[r2SCAN] Sc2Nb4Al3C3 in C2/c: states at the Fermi level = 0.53 per eV per atom
[r2SCAN] Ni2ZnIn2 in Immm: states at the Fermi level = 0.45 per eV per atom
[r2SCAN] Sr2YPd4Ga3 in P-4m2: states at the Fermi level = 0.58 per eV per atom
[r2SCAN] dhcp Co: states at the Fermi level = 0.63 per eV per atom
[r2SCAN] Ni7GaGe2 in I4/mmm: states at the Fermi level = 0.41 per eV per atom
[r2SCAN] YNi2Al in R-3m: states at the Fermi level = 0.61 per eV per atom
[r2SCAN] Ni2AuSn2Sb2 in R-3m: states at the Fermi level = 0.44 per eV per atom
[r2SCAN] Sr2MnPt3Sb4 in P-4m2: states at the Fermi level = 0.31 per eV per atom